Simulation summary

r2SCAN gives V2ScSi4 (I4/mmm, #139) (under an applied pressure of 8 GPa) a lattice constant a of 6.113 Å, a lattice constant c of 4.922 Å, a density of 4.680 g/cm³, a mean distance to the nearest neighbour of 2.446 Å and a mean distance from the Si site to its 9 nearest neighbours of 2.534 Å. HSE06 gives lanthanum yttriate (Imma, #74) (under biaxial strain of +1% in the (100) plane) a lattice constant a of 5.948 Å, a lattice constant b of 8.762 Å, a lattice constant c of 5.966 Å, a density of 5.892 g/cm³, a mean distance to the nearest neighbour of 2.269 Å and a shortest distance from La to its first shell of neighbours of 2.334 Å.